First-principles data

1. isolated Ir_ad on Cu(111) (biaxial tension, ε = 1.5%): PBEsol (remark: the same calculation in r2SCAN+rVV10 missed its lab check on metal adatoms; functionals disagree on its spin) energy change on adsorbing an isolated atom on the surface (negative if bound) -4.921 eV